Crystal; Symmetry; Functional; Result
RbKTe; F-43m; r²SCAN+rVV10 shifted to the HSE06 gap; "static refractive index n(0) 1.87; ε_inf 3.50; RI at 589 nm 1.99; Abbe number 8.7; photon energy hν at the 1 per micron onset of direct absorption 2.98 eV; computed optical absorption onset relative to Eg 0.14 eV"
K3CmO3; Imma; r²SCAN shifted to the HSE06 gap; "static refractive index n(0) 1.80; ε_inf 3.24; RI at 589 nm 1.91; optical birefringence (λ → ∞) 0.083; optical birefringence at 589 nm 0.073; photon energy hν at the 1 per micron onset of direct absorption 2.11 eV"
Cu2BeSnS4; I-42m; r²SCAN shifted to the HSE06 gap; "static refractive index n(0) 2.75; ε_inf 7.56; RI at 589 nm 2.97; optical birefringence (λ → ∞) 0.020; optical birefringence at 589 nm 0.097; photon energy hν at the 1 per micron onset of direct absorption 1.16 eV"
C21H30CuF6Sb; R3; r²SCAN+rVV10 shifted to the HSE06 gap; "static refractive index n(0) 1.68; ε_inf 2.81; RI at 589 nm 1.70; optical birefringence (λ → ∞) 0.086; optical birefringence at 589 nm 0.101; Abbe number 39"
beta-LiErO2; -; r²SCAN shifted to the HSE06 gap; "static refractive index n(0) 1.82; ε_inf 3.30; RI at 589 nm 1.84; optical birefringence (λ → ∞) 0.023; optical birefringence at 589 nm 0.025; Abbe number 47"
Ag2Ni3(HPO4)(PO4)2; Ima2; r²SCAN+U shifted to the HSE06 gap; "static refractive index n(0) 1.80; ε_inf 3.22; RI at 589 nm 1.82; optical birefringence (λ → ∞) 0.037; optical birefringence at 589 nm 0.040; Abbe number 48"
KPbNiF6; P312; r²SCAN+U shifted to the HSE06 gap; "static refractive index n(0) 1.63; ε_inf 2.66; RI at 589 nm 1.68; optical birefringence (λ → ∞) 0.085; optical birefringence at 589 nm 0.261; photon energy hν at the 1 per micron onset of direct absorption 1.57 eV"
ScCr3O9; Cc; r²SCAN+U shifted to the HSE06 gap; "static refractive index n(0) 2.20; ε_inf 4.85; RI at 589 nm 2.64; optical birefringence (λ → ∞) 0.171; optical birefringence at 589 nm 0.587; photon energy hν at the 1 per micron onset of direct absorption 2.29 eV"